Simulation summary

Formula & Symmetry & Case & Method & Remark & Result \\
\hline
AuCs$_5$O$_2$Se & P4/mmm & - & DD-PBE0 & - & calculated smallest direct gap 3.230 eV \\
C22H12S2 & P21 & - & PBEsol+D3(BJ) & - & calculated smallest direct gap 1.543 eV \\
La3CuHfS7 & P63 & - & HSE06 hybrid DFT & doubtful: it relaxed to a cell whose proportions differ from the given one's by over 8% & calculated smallest direct gap 3.131 eV; hole mass (harmonic mean over directions) 1.125 m_e \\
BiFPbSe$_2$ & P4/nmm & using the BaBiSe$_2$F cell parameters & HSE06 hybrid DFT & - & calculated smallest direct gap 1.238 eV; median energy of the optical transitions 2.564 eV \\